Relaxed structures from a DFT study of these cases:
- a 2-atom Au cluster on monolayer 1T-PtSe2
- a single Au adatom on monolayer 1T-PtSe2
- a 3-atom Au cluster on monolayer 1T-PtSe2
- a 4-atom Au cluster on monolayer 1T-PtSe2
- a 5-atom Au cluster on monolayer 1T-PtSe2
- a 6-atom Au cluster on monolayer 1T-PtSe2

They can include metastable forms and reference structures, such as a clean host or a free molecule. Learned potentials proposed many of the starting structures, and made any amorphous part.

A slab (Au3Pt16Se32), relaxed in r2SCAN+rVV10:
51
Lattice="14.7368 0 0 7.3684 12.7624 0 0 0 21.2" pbc="T T F"
Se 3.686 2.132 2.003
Se 7.374 2.13 2.006
Se 11.058 2.126 2.025
Se 14.738 2.126 2.033
Se 5.53 5.317 1.999
Se 9.21 5.312 2.005
Se 12.899 5.331 1.985
Se 16.57 5.339 1.972
Se 7.367 8.499 1.998
Se 11.071 8.504 1.98
Se 14.731 8.512 1.963
Se 18.396 8.503 1.968
Se 9.195 11.705 2.023
Se 12.908 11.687 1.98
Se 16.566 11.691 1.981
Se 20.271 11.701 2.028
Pt 5.529 3.193 3.329
Pt 9.211 3.191 3.342
Pt 12.896 3.225 3.346
Pt 16.589 3.223 3.328
Pt 7.369 6.376 3.331
Pt 11.057 6.384 3.317
Pt 14.735 6.393 3.311
Pt 18.415 6.384 3.309
Pt 20.246 9.549 3.318
Pt 9.222 9.555 3.32
Pt 12.901 9.569 3.314
Pt 16.569 9.569 3.307
Pt 18.395 12.745 3.34
Pt 11.073 12.757 3.322
Pt 14.736 12.758 3.319
Pt 7.369 12.759 3.386
Se 3.689 4.269 4.65
Se 5.516 7.438 4.645
Se 9.218 7.442 4.65
Se 12.898 7.449 4.642
Se 16.575 7.45 4.634
Se 14.737 10.63 4.643
Se 1.902 1.097 4.651
Se 5.533 1.059 4.65
Se 9.196 1.055 4.66
Se 12.858 1.081 4.656
Se 7.366 4.254 4.661
Se 11.051 4.273 4.663
Se 14.746 4.282 4.664
Se 7.364 10.555 4.658
Se 11.061 10.629 4.653
Se 18.407 10.614 4.656
Au 13.625 0.536 6.908
Au 1.561 0.519 7.061
Au 7.598 11.013 7.158

A slab (Au3Pt16Se32, net moment 0.5 μB), relaxed in r2SCAN+rVV10:
51
Lattice="14.7368 0 0 7.3684 12.7624 0 0 0 21.2" pbc="T T F"
Se 11.053 2.198 1.94
Se 9.241 5.298 1.94
Se 12.864 5.298 1.941
Se 7.353 2.122 2.031
Se 14.752 2.122 2.031
Se 5.54 5.295 1.979
Se 16.565 5.295 1.979
Se 7.373 8.529 1.968
Se 11.053 8.523 1.981
Se 14.732 8.529 1.968
Se 18.421 8.511 1.974
Se 9.215 11.72 2.025
Se 12.89 11.72 2.025
Se 16.604 11.711 2.046
Se 20.238 11.711 2.046
Se 3.684 2.142 2.06
Pt 11.053 0.045 3.349
Pt 9.22 3.192 3.31
Pt 12.885 3.192 3.31
Pt 3.684 6.383 3.273
Pt 7.386 6.379 3.275
Pt 11.053 6.38 3.286
Pt 14.719 6.379 3.275
Pt 5.534 9.55 3.323
Pt 9.212 9.576 3.318
Pt 12.893 9.577 3.317
Pt 16.572 9.55 3.323
Pt 3.684 0.009 3.368
Pt 7.375 0.001 3.356
Pt 14.73 0.001 3.356
Pt 5.559 3.194 3.372
Pt 16.546 3.194 3.373
Se 7.405 4.279 4.648
Se 11.053 4.264 4.621
Se 14.7 4.279 4.648
Se 5.538 7.421 4.614
Se 9.211 7.437 4.615
Se 12.894 7.437 4.615
Se 16.567 7.421 4.614
Se 1.831 1.063 4.698
Se 5.537 1.063 4.698
Se 9.219 1.086 4.67
Se 12.886 1.086 4.67
Se 3.684 4.304 4.657
Se 7.364 10.621 4.655
Se 11.053 10.624 4.66
Se 14.742 10.621 4.656
Se 18.421 10.44 4.772
Au 18.423 8.663 6.558
Au 3.686 5.657 6.689
Au 18.429 7.205 8.714

A slab (Au3Pt16Se32), relaxed in PBEsol:
51
Lattice="14.8016 0 0 7.4008 12.8186 0 0 0 21.2933" pbc="T T F"
Se 7.396 2.149 2.022
Se 11.104 2.133 2.045
Se 14.798 2.133 2.043
Se 3.707 2.15 2.02
Se 5.551 5.343 1.996
Se 9.234 5.337 2.018
Se 16.67 5.338 2.016
Se 7.391 8.535 2.02
Se 18.511 8.536 2.021
Se 20.352 11.756 2.045
Se 12.951 5.339 2.051
Se 11.115 8.552 2.079
Se 14.789 8.552 2.081
Se 12.952 11.742 2.088
Se 9.254 11.752 2.059
Se 16.648 11.752 2.063
Pt 11.103 0.002 3.35
Pt 14.799 0.002 3.348
Pt 1.855 3.208 3.322
Pt 5.551 3.217 3.318
Pt 9.246 3.207 3.325
Pt 12.952 3.201 3.345
Pt 3.71 6.405 3.317
Pt 7.392 6.405 3.318
Pt 11.083 6.39 3.342
Pt 14.82 6.39 3.342
Pt 5.551 9.609 3.324
Pt 9.226 9.604 3.347
Pt 3.695 0.031 3.354
Pt 7.405 0.031 3.358
Pt 12.951 9.611 3.417
Pt 16.677 9.603 3.351
Se 1.846 1.087 4.637
Se 5.549 1.101 4.646
Se 9.256 1.087 4.64
Se 12.952 1.069 4.643
Se 3.706 4.278 4.616
Se 7.395 4.277 4.618
Se 11.091 4.265 4.633
Se 14.813 4.264 4.632
Se 5.551 7.472 4.618
Se 9.231 7.463 4.638
Se 16.672 7.461 4.639
Se 7.387 10.676 4.635
Se 11.048 10.709 4.649
Se 18.518 10.676 4.637
Se 12.951 7.403 4.653
Se 14.852 10.707 4.651
Au 11.601 10.244 7.002
Au 14.264 10.244 6.991
Au 12.931 7.957 7.093

A slab (Au3Pt16Se32), relaxed in rev-vdW-DF2:
51
Lattice="14.8747 0 0 7.4374 12.8819 0 0 0 21.3984" pbc="T T F"
Se 11.159 2.143 2.033
Se 14.872 2.144 2.032
Se 3.725 2.164 2.006
Se 7.432 2.164 2.007
Se 5.579 5.37 1.987
Se 9.278 5.363 2.004
Se 13.016 5.363 2.035
Se 16.753 5.364 2.003
Se 7.425 8.576 2.007
Se 18.605 8.577 2.007
Se 9.298 11.811 2.042
Se 16.733 11.81 2.045
Se 20.452 11.813 2.034
Se 11.165 8.592 2.059
Se 14.866 8.591 2.06
Se 13.015 11.804 2.063
Pt 1.864 3.223 3.343
Pt 5.578 3.232 3.339
Pt 9.292 3.223 3.344
Pt 3.728 6.437 3.339
Pt 7.429 6.437 3.339
Pt 5.578 9.657 3.345
Pt 3.714 0.032 3.366
Pt 7.442 0.032 3.367
Pt 11.158 0.001 3.368
Pt 14.873 0.001 3.367
Pt 13.015 3.217 3.364
Pt 11.138 6.422 3.357
Pt 14.893 6.422 3.358
Pt 16.76 9.65 3.364
Pt 9.271 9.651 3.362
Pt 13.015 9.659 3.422
Se 1.857 1.09 4.687
Se 5.577 1.103 4.693
Se 9.299 1.09 4.689
Se 13.016 1.074 4.694
Se 3.724 4.298 4.668
Se 7.432 4.298 4.669
Se 11.146 4.287 4.683
Se 14.886 4.287 4.682
Se 13.015 7.445 4.693
Se 5.578 7.509 4.671
Se 9.279 7.501 4.688
Se 16.753 7.5 4.688
Se 7.426 10.728 4.686
Se 18.607 10.727 4.687
Se 11.105 10.761 4.687
Se 14.923 10.76 4.688
Au 11.647 10.305 7.091
Au 14.35 10.304 7.079
Au 12.995 7.988 7.188

A slab (Au3Pt16Se32), relaxed in PBEsol:
51
Lattice="14.8016 0 0 7.4008 12.8186 0 0 0 21.2933" pbc="T T F"
Se 5.575 5.305 2.023
Se 9.29 5.303 2.002
Se 12.913 5.303 2.002
Se 16.627 5.305 2.023
Se 18.502 8.55 1.961
Se 7.42 8.552 1.993
Se 11.101 8.552 2.021
Se 14.783 8.552 1.993
Se 7.404 2.126 2.079
Se 11.101 2.134 2.055
Se 14.798 2.126 2.079
Se 3.7 2.174 2.134
Se 9.257 11.78 2.068
Se 12.945 11.78 2.068
Se 16.677 11.792 2.077
Se 20.327 11.792 2.077
Pt 18.502 6.418 3.249
Pt 7.424 6.404 3.29
Pt 11.101 6.406 3.312
Pt 14.779 6.404 3.289
Pt 5.561 9.597 3.285
Pt 9.254 9.618 3.321
Pt 12.948 9.618 3.32
Pt 16.642 9.597 3.285
Pt 3.7 0.016 3.388
Pt 7.405 0.003 3.376
Pt 11.101 0.02 3.417
Pt 14.797 0.003 3.376
Pt 5.592 3.216 3.407
Pt 9.258 3.2 3.353
Pt 12.944 3.2 3.353
Pt 16.611 3.216 3.408
Se 7.444 4.308 4.647
Se 11.101 4.286 4.634
Se 14.758 4.308 4.647
Se 5.54 7.473 4.57
Se 9.253 7.476 4.599
Se 12.949 7.476 4.599
Se 16.662 7.473 4.57
Se 7.391 10.657 4.62
Se 11.101 10.67 4.637
Se 14.812 10.657 4.62
Se 1.837 1.068 4.692
Se 5.564 1.068 4.691
Se 9.245 1.082 4.687
Se 12.957 1.082 4.687
Se 3.7 4.368 4.67
Se 18.502 10.492 4.68
Au 18.502 8.736 6.489
Au 3.699 5.894 6.598
Au 18.5 7.377 8.701

A slab (Au3Pt16Se32), relaxed in rev-vdW-DF2:
51
Lattice="14.8747 0 0 7.4374 12.8819 0 0 0 21.3984" pbc="T T F"
Se 11.156 2.17 2.011
Se 5.599 5.34 2.005
Se 9.332 5.34 1.982
Se 12.98 5.34 1.982
Se 16.713 5.34 2.005
Se 7.45 8.602 1.989
Se 11.156 8.597 2.012
Se 14.862 8.602 1.989
Se 18.593 8.594 1.972
Se 7.433 2.138 2.061
Se 14.88 2.138 2.061
Se 3.719 2.169 2.1
Se 9.301 11.833 2.055
Se 13.011 11.833 2.055
Se 16.758 11.836 2.067
Se 20.429 11.836 2.067
Pt 7.456 6.438 3.308
Pt 11.156 6.439 3.329
Pt 14.856 6.438 3.308
Pt 18.593 6.45 3.283
Pt 5.587 9.642 3.326
Pt 16.725 9.642 3.326
Pt 9.299 9.666 3.345
Pt 13.013 9.666 3.345
Pt 3.719 0.012 3.402
Pt 7.443 0.002 3.391
Pt 11.156 0.033 3.407
Pt 14.869 0.002 3.391
Pt 5.616 3.226 3.409
Pt 9.305 3.218 3.356
Pt 13.007 3.218 3.356
Pt 16.696 3.226 3.409
Se 5.576 7.503 4.631
Se 16.736 7.503 4.631
Se 1.848 1.074 4.734
Se 5.589 1.074 4.734
Se 9.298 1.091 4.721
Se 13.014 1.091 4.721
Se 7.477 4.322 4.686
Se 11.156 4.304 4.67
Se 14.835 4.322 4.686
Se 3.719 4.365 4.687
Se 9.296 7.51 4.652
Se 13.016 7.51 4.652
Se 7.429 10.715 4.68
Se 11.156 10.724 4.692
Se 14.883 10.715 4.68
Se 18.593 10.551 4.757
Au 18.593 8.787 6.603
Au 3.719 5.735 6.738
Au 18.594 7.316 8.779

A slab (Au4Pt16Se32), relaxed in r2SCAN+rVV10:
52
Lattice="14.7368 0 0 7.3684 12.7624 0 0 0 21.2" pbc="T T F"
Se 3.693 2.131 1.972
Se 7.372 2.131 1.995
Se 11.038 2.113 2.001
Se 14.731 2.126 1.983
Se 5.528 5.324 2.014
Se 9.211 5.317 2.017
Se 12.914 5.336 2.022
Se 16.569 5.354 1.993
Se 7.358 8.513 2.032
Se 11.064 8.49 1.99
Se 14.734 8.539 1.961
Se 18.411 8.493 2
Se 9.207 11.691 1.989
Se 12.906 11.687 1.967
Se 16.576 11.7 1.99
Se 20.249 11.665 2.016
Pt 0.008 -0.001 3.312
Pt 3.688 0 3.296
Pt 1.853 3.191 3.294
Pt 5.526 3.19 3.323
Pt 9.208 3.187 3.338
Pt 12.889 3.2 3.331
Pt 7.37 6.38 3.348
Pt 11.059 6.382 3.338
Pt 14.744 6.429 3.329
Pt 18.418 6.382 3.339
Pt 9.232 9.566 3.324
Pt 12.893 9.574 3.315
Pt 16.572 9.571 3.315
Pt 18.389 12.737 3.343
Pt 14.729 12.758 3.311
Pt 20.244 9.554 3.363
Se 1.863 1.065 4.623
Se 5.521 1.056 4.634
Se 12.882 1.055 4.601
Se 3.672 4.24 4.65
Se 11.061 10.648 4.65
Se 14.731 10.635 4.641
Se 9.189 1.056 4.66
Se 7.365 4.246 4.663
Se 11.056 4.251 4.665
Se 14.769 4.264 4.659
Se 5.522 7.428 4.681
Se 9.222 7.446 4.665
Se 12.895 7.466 4.662
Se 16.583 7.465 4.661
Se 7.419 10.64 4.674
Se 18.392 10.621 4.675
Au 13.929 1.046 6.75
Au 15.429 3.324 6.923
Au 8.155 11.614 6.93
Au 1.276 1.11 8.293

A slab (Au4Pt16Se32), relaxed in r2SCAN+rVV10:
52
Lattice="14.7368 0 0 7.3684 12.7624 0 0 0 21.2" pbc="T T F"
Se 9.209 11.685 1.95
Se 3.7 2.14 2.002
Se 11.046 2.131 2.036
Se 14.729 2.146 1.983
Se 5.536 5.298 2.035
Se 9.205 5.311 2.033
Se 12.885 5.318 2.012
Se 16.576 5.334 1.989
Se 7.365 8.494 2
Se 11.056 8.499 2.001
Se 14.73 8.511 1.982
Se 18.428 8.524 1.974
Se 12.95 11.68 1.97
Se 16.587 11.686 1.964
Se 20.224 11.698 1.977
Se 7.353 2.136 2.059
Pt 12.899 3.2 3.345
Pt 16.565 3.191 3.311
Pt 11.051 6.382 3.344
Pt 14.735 6.383 3.324
Pt 18.417 6.417 3.322
Pt 9.209 9.572 3.31
Pt 12.901 9.569 3.32
Pt 16.581 9.574 3.3
Pt 20.261 9.579 3.313
Pt 11.048 12.746 3.272
Pt 14.763 12.742 3.33
Pt 7.371 12.759 3.272
Pt 18.405 12.754 3.336
Pt 5.527 3.186 3.396
Pt 9.209 3.19 3.37
Pt 7.367 6.382 3.355
Se 1.832 1.032 4.595
Se 3.647 4.293 4.627
Se 16.575 7.463 4.638
Se 11.051 10.649 4.625
Se 14.751 10.62 4.641
Se 18.416 10.627 4.644
Se 7.37 10.654 4.624
Se 5.508 0.996 4.669
Se 9.213 1.052 4.685
Se 12.942 1.066 4.665
Se 7.373 4.262 4.708
Se 11.059 4.259 4.682
Se 14.743 4.258 4.662
Se 12.898 7.448 4.658
Se 5.521 7.466 4.66
Se 9.21 7.461 4.662
Au 14.343 1.369 6.75
Au 3.129 3.347 6.779
Au 4.352 1.001 6.944
Au 1.891 1.387 7.959

A slab (Au4Pt16Se32), relaxed in r2SCAN+rVV10:
52
Lattice="14.7368 0 0 7.3684 12.7624 0 0 0 21.2" pbc="T T F"
Se 16.64 11.643 1.941
Se 3.68 2.128 2.05
Se 11.047 2.129 1.992
Se 14.743 2.134 2.014
Se 7.334 2.163 2.003
Se 5.523 5.316 2.014
Se 9.209 5.322 2.003
Se 12.896 5.32 2.008
Se 16.579 5.307 2.027
Se 7.373 8.502 1.987
Se 11.048 8.502 1.993
Se 14.75 8.496 1.997
Se 18.429 8.534 1.972
Se 9.226 11.71 2.016
Se 12.862 11.714 1.981
Se 20.264 11.695 1.973
Pt 7.379 0.013 3.25
Pt 0.003 0.002 3.323
Pt 9.203 3.195 3.322
Pt 12.887 3.189 3.328
Pt 7.369 6.384 3.33
Pt 11.05 6.382 3.33
Pt 14.736 6.379 3.342
Pt 18.422 6.397 3.328
Pt 16.615 9.548 3.322
Pt 5.536 9.574 3.307
Pt 9.212 9.571 3.322
Pt 12.883 9.569 3.304
Pt 18.427 12.755 3.304
Pt 3.681 0 3.367
Pt 5.516 3.205 3.373
Pt 16.565 3.184 3.364
Se 9.199 1.046 4.611
Se 12.888 1.058 4.645
Se 5.528 7.457 4.65
Se 7.368 10.634 4.642
Se 18.44 10.636 4.638
Se 14.722 10.663 4.574
Se 5.565 1.04 4.665
Se 1.823 1.054 4.693
Se 11.045 4.25 4.65
Se 3.657 4.257 4.694
Se 7.376 4.265 4.674
Se 14.717 4.254 4.673
Se 9.208 7.448 4.652
Se 16.585 7.439 4.667
Se 12.891 7.456 4.653
Se 11.056 10.618 4.663
Au 3.894 2.737 6.688
Au 13.851 11.003 6.812
Au 4.928 0.473 7.262
Au 12.735 11.442 9.085

A slab (Au4Pt16Se32), relaxed in r2SCAN+rVV10:
52
Lattice="14.7368 0 0 7.3684 12.7624 0 0 0 21.2" pbc="T T F"
Se 12.834 11.644 1.941
Se 3.689 2.13 1.993
Se 14.73 2.134 2.015
Se 7.401 2.163 2.002
Se 5.527 5.322 2.003
Se 9.214 5.315 2.015
Se 12.895 5.306 2.027
Se 16.578 5.32 2.008
Se 7.364 8.503 1.987
Se 11.045 8.536 1.971
Se 14.725 8.495 1.997
Se 18.426 8.501 1.994
Se 9.211 11.695 1.971
Se 16.612 11.713 1.98
Se 20.247 11.711 2.017
Se 11.056 2.127 2.05
Pt 7.357 0.011 3.249
Pt 14.734 0.002 3.322
Pt 1.849 3.189 3.328
Pt 5.534 3.195 3.322
Pt 3.687 6.381 3.33
Pt 7.368 6.384 3.329
Pt 11.051 6.396 3.328
Pt 14.738 6.379 3.342
Pt 12.859 9.549 3.321
Pt 5.526 9.571 3.322
Pt 9.202 9.574 3.306
Pt 16.591 9.568 3.304
Pt 11.047 12.756 3.303
Pt 11.055 0 3.369
Pt 9.22 3.204 3.374
Pt 12.907 3.184 3.365
Se 5.537 1.046 4.612
Se 1.848 1.058 4.644
Se 9.209 7.458 4.649
Se 7.37 10.634 4.641
Se 11.035 10.636 4.638
Se 14.753 10.663 4.572
Se 9.17 1.038 4.665
Se 12.913 1.054 4.695
Se 3.692 4.25 4.651
Se 7.361 4.266 4.673
Se 11.079 4.257 4.694
Se 14.756 4.254 4.673
Se 5.529 7.448 4.652
Se 12.888 7.44 4.666
Se 16.583 7.456 4.653
Se 18.419 10.617 4.663
Au 10.879 2.728 6.688
Au 15.618 11.014 6.807
Au 9.818 0.472 7.249
Au 16.739 11.45 9.079

A slab (Au4Pt16Se32), relaxed in r2SCAN+rVV10:
52
Lattice="14.7368 0 0 7.3684 12.7624 0 0 0 21.2" pbc="T T F"
Se 3.695 2.159 1.921
Se 11.048 8.486 1.949
Se 9.111 11.677 1.89
Se 13.006 11.651 1.867
Se 7.386 2.144 2.011
Se 14.71 2.142 2.011
Se 5.522 5.314 2.006
Se 9.21 5.292 2.02
Se 12.893 5.291 2.018
Se 16.585 5.316 1.998
Se 7.331 8.517 1.972
Se 14.774 8.524 1.969
Se 18.414 8.529 2.017
Se 11.056 2.09 2.139
Se 16.659 11.727 2.086
Se 20.173 11.719 2.069
Pt 11.071 12.729 3.123
Pt 14.722 -0.001 3.312
Pt 1.855 3.186 3.301
Pt 5.518 3.183 3.318
Pt 3.684 6.379 3.329
Pt 7.362 6.385 3.318
Pt 11.052 6.384 3.322
Pt 14.745 6.384 3.313
Pt 9.198 9.572 3.262
Pt 12.905 9.565 3.259
Pt 20.254 9.575 3.347
Pt 14.732 12.758 3.309
Pt 9.196 3.204 3.394
Pt 12.909 3.207 3.398
Pt 16.584 9.576 3.357
Pt 18.43 12.755 3.518
Se 1.91 1.002 4.532
Se 11.058 10.661 4.525
Se 5.472 1.001 4.554
Se 9.211 7.469 4.627
Se 12.896 7.465 4.627
Se 7.389 10.635 4.637
Se 14.705 10.633 4.639
Se 3.682 4.238 4.659
Se 7.338 4.27 4.677
Se 11.051 4.287 4.71
Se 14.776 4.263 4.674
Se 5.53 7.444 4.652
Se 16.572 7.44 4.651
Se 9.074 1.12 4.789
Se 13.016 1.126 4.801
Se 18.423 10.59 4.75
Au 7.332 1.773 6.545
Au 14.924 1.841 6.553
Au 2.761 2.125 6.92
Au 5.174 2.586 7.722

A slab (Au4Pt16Se32), relaxed in r2SCAN+rVV10:
52
Lattice="14.7368 0 0 7.3684 12.7624 0 0 0 21.2" pbc="T T F"
Se 18.427 8.518 1.944
Se 16.62 11.676 1.908
Se 20.261 11.692 1.95
Se 7.355 2.127 2.001
Se 11.03 2.127 1.965
Se 5.53 5.306 2.013
Se 9.211 5.321 2.006
Se 12.899 5.314 2.02
Se 16.57 5.281 2.049
Se 7.382 8.5 1.99
Se 11.049 8.506 2.004
Se 14.726 8.527 1.961
Se 9.217 11.701 2.015
Se 12.889 11.713 2.001
Se 3.658 2.142 2.083
Se 14.761 2.153 2.054
Pt 9.207 3.186 3.318
Pt 12.87 3.179 3.333
Pt 7.371 6.382 3.333
Pt 11.052 6.382 3.336
Pt 14.736 6.407 3.328
Pt 18.425 6.402 3.316
Pt 9.211 9.568 3.333
Pt 12.898 9.577 3.314
Pt 16.585 9.574 3.273
Pt 20.262 9.573 3.287
Pt 14.775 12.741 3.271
Pt 22.087 12.749 3.324
Pt 18.421 12.756 3.276
Pt 5.537 3.197 3.37
Pt 16.571 3.196 3.439
Pt 11.052 12.748 3.37
Se 9.224 1.042 4.616
Se 12.866 1.04 4.643
Se 5.523 7.465 4.636
Se 12.896 7.463 4.65
Se 16.587 7.478 4.638
Se 7.349 10.626 4.639
Se 14.762 10.633 4.614
Se 18.419 10.636 4.601
Se 1.796 1.001 4.696
Se 5.58 1.031 4.67
Se 11.036 4.246 4.653
Se 3.717 4.332 4.696
Se 7.382 4.255 4.67
Se 14.685 4.288 4.698
Se 9.209 7.445 4.659
Se 11.06 10.621 4.666
Au 15.535 3.865 7.047
Au 2.159 1.541 7.127
Au 4.851 1.516 7.056
Au 3.479 3.815 7.187

A slab (Au4Pt16Se32), relaxed in r2SCAN+rVV10:
52
Lattice="14.7368 0 0 7.3684 12.7624 0 0 0 21.2" pbc="T T F"
Se 3.694 2.159 1.938
Se 11.051 8.489 1.948
Se 9.112 11.682 1.894
Se 13.004 11.663 1.877
Se 7.386 2.147 2.018
Se 14.712 2.141 2.014
Se 5.521 5.308 2.008
Se 9.212 5.293 2.019
Se 12.893 5.292 2.019
Se 16.582 5.309 2.003
Se 7.334 8.519 1.967
Se 14.777 8.516 1.968
Se 18.418 8.522 2.01
Se 11.053 2.094 2.137
Se 16.654 11.731 2.08
Se 20.174 11.717 2.064
Pt 11.07 12.73 3.136
Pt 1.853 3.183 3.313
Pt 5.519 3.184 3.328
Pt 3.683 6.375 3.326
Pt 7.362 6.386 3.315
Pt 11.052 6.386 3.321
Pt 14.743 6.383 3.314
Pt 9.199 9.573 3.26
Pt 12.909 9.566 3.256
Pt 16.586 9.574 3.347
Pt 20.253 9.571 3.342
Pt 14.736 12.761 3.312
Pt 22.087 12.758 3.309
Pt 9.197 3.208 3.396
Pt 12.907 3.206 3.396
Pt 18.426 12.756 3.508
Se 1.899 0.996 4.545
Se 11.058 10.659 4.524
Se 5.486 1.001 4.564
Se 5.53 7.44 4.647
Se 16.574 7.439 4.649
Se 9.21 7.47 4.621
Se 12.896 7.466 4.622
Se 7.387 10.631 4.631
Se 14.711 10.631 4.632
Se 3.679 4.242 4.662
Se 7.341 4.274 4.68
Se 11.051 4.289 4.706
Se 14.768 4.263 4.677
Se 18.423 10.589 4.737
Se 9.08 1.124 4.792
Se 13.01 1.123 4.794
Au 7.298 1.807 6.541
Au 14.915 1.853 6.544
Au 2.74 2.124 6.952
Au 5.142 2.564 7.761

A slab (Au4Pt16Se32), relaxed in r2SCAN+rVV10:
52
Lattice="14.7368 0 0 7.3684 12.7624 0 0 0 21.2" pbc="T T F"
Se 3.693 2.082 1.869
Se 14.616 2.095 1.934
Se 5.57 5.333 1.871
Se 16.515 5.354 1.899
Se 18.392 8.629 1.931
Se 20.21 11.731 1.932
Se 7.459 2.075 2.025
Se 7.391 8.502 1.974
Se 9.227 11.684 1.974
Se 11.04 2.159 2.079
Se 9.245 5.292 2.068
Se 12.901 5.302 2.107
Se 11.092 8.485 2.061
Se 14.754 8.508 2.106
Se 12.934 11.681 2.065
Se 16.548 11.692 2.076
Pt 16.559 3.174 3.146
Pt 18.425 6.407 3.145
Pt 5.528 3.19 3.189
Pt 3.675 0.003 3.305
Pt 11.047 0.003 3.348
Pt 7.36 6.389 3.307
Pt 9.217 9.568 3.324
Pt 20.267 9.598 3.262
Pt 22.086 12.748 3.264
Pt 7.374 -0.001 3.427
Pt 9.212 3.186 3.431
Pt 12.882 3.164 3.404
Pt 11.061 6.373 3.415
Pt 14.756 6.369 3.403
Pt 12.907 9.568 3.412
Pt 16.598 9.594 3.401
Se 3.673 4.26 4.355
Se 1.821 1.089 4.559
Se 5.492 7.454 4.556
Se 7.365 10.638 4.613
Se 12.911 1.013 4.661
Se 9.225 1.054 4.743
Se 5.441 1.154 4.674
Se 14.843 4.194 4.679
Se 7.243 4.283 4.678
Se 12.914 7.434 4.743
Se 16.683 7.383 4.679
Se 9.178 7.453 4.677
Se 18.473 10.646 4.66
Se 11.031 10.659 4.675
Se 11.056 4.253 4.764
Se 14.741 10.631 4.759
Au 3.999 2.395 6.592
Au 5.438 4.881 6.602
Au 16.507 3.728 6.681
Au 17.919 6.172 6.674

A slab (Au4Pt16Se32), relaxed in PBEsol:
52
Lattice="14.8016 0 0 7.4008 12.8186 0 0 0 21.2933" pbc="T T F"
Se 11.083 2.138 2.009
Se 9.252 5.342 2.042
Se 7.414 8.538 2.021
Se 11.1 8.544 2.042
Se 14.791 8.558 2.009
Se 18.505 8.553 1.982
Se 16.686 11.731 1.954
Se 20.351 11.747 1.987
Se 7.386 2.131 2.051
Se 3.672 2.154 2.137
Se 14.83 2.167 2.107
Se 5.55 5.327 2.055
Se 12.962 5.334 2.069
Se 16.64 5.3 2.104
Se 9.258 11.758 2.057
Se 12.948 11.767 2.051
Pt 9.249 3.2 3.329
Pt 7.404 6.41 3.337
Pt 11.1 6.41 3.344
Pt 18.504 6.431 3.33
Pt 9.251 9.61 3.338
Pt 12.954 9.618 3.327
Pt 16.657 9.616 3.284
Pt 20.35 9.615 3.29
Pt 14.84 12.797 3.295
Pt 18.503 12.812 3.286
Pt 22.183 12.806 3.338
Pt 5.562 3.212 3.389
Pt 12.928 3.193 3.354
Pt 14.801 6.434 3.353
Pt 11.101 12.804 3.388
Pt 16.645 3.21 3.472
Se 9.27 1.049 4.602
Se 12.921 1.041 4.627
Se 7.418 4.279 4.647
Se 11.082 4.268 4.635
Se 5.549 7.501 4.609
Se 9.248 7.479 4.632
Se 12.947 7.496 4.634
Se 16.663 7.515 4.623
Se 7.38 10.669 4.613
Se 11.105 10.664 4.646
Se 14.828 10.675 4.601
Se 18.501 10.682 4.58
Se 1.806 1 4.689
Se 5.599 1.04 4.667
Se 14.75 4.305 4.701
Se 3.739 4.353 4.693
Au 4.854 1.544 7.026
Au 15.616 3.875 7.021
Au 2.169 1.562 7.093
Au 3.483 3.834 7.159

A slab (Au4Pt16Se32), relaxed in rev-vdW-DF2:
52
Lattice="14.8747 0 0 7.4374 12.8819 0 0 0 21.3984" pbc="T T F"
Se 16.772 11.786 1.941
Se 7.425 2.144 2.032
Se 11.133 2.145 1.992
Se 5.581 5.358 2.041
Se 9.297 5.371 2.032
Se 13.021 5.363 2.049
Se 7.449 8.581 2.018
Se 11.153 8.586 2.032
Se 14.865 8.606 1.993
Se 18.598 8.597 1.977
Se 9.302 11.811 2.042
Se 13.011 11.822 2.033
Se 20.45 11.802 1.981
Se 3.694 2.162 2.111
Se 14.899 2.173 2.082
Se 16.725 5.332 2.08
Pt 9.294 3.216 3.347
Pt 18.596 6.462 3.348
Pt 13.018 9.665 3.346
Pt 16.739 9.663 3.307
Pt 20.451 9.662 3.319
Pt 14.912 12.861 3.307
Pt 18.593 12.876 3.308
Pt 5.59 3.228 3.4
Pt 12.992 3.209 3.362
Pt 7.44 6.442 3.362
Pt 11.155 6.441 3.364
Pt 14.874 6.466 3.361
Pt 9.297 9.658 3.363
Pt 11.156 12.868 3.4
Pt 22.293 12.87 3.355
Pt 16.728 3.226 3.471
Se 18.591 10.736 4.637
Se 1.817 1.012 4.726
Se 5.626 1.046 4.706
Se 9.311 1.054 4.65
Se 12.986 1.052 4.675
Se 7.453 4.296 4.698
Se 11.141 4.287 4.683
Se 14.826 4.325 4.733
Se 3.753 4.367 4.73
Se 5.574 7.533 4.667
Se 9.295 7.515 4.689
Se 13.015 7.531 4.682
Se 16.741 7.548 4.672
Se 7.419 10.727 4.67
Se 11.162 10.719 4.696
Se 14.899 10.732 4.65
Au 4.896 1.542 7.134
Au 15.672 3.912 7.125
Au 2.17 1.562 7.188
Au 3.503 3.862 7.261
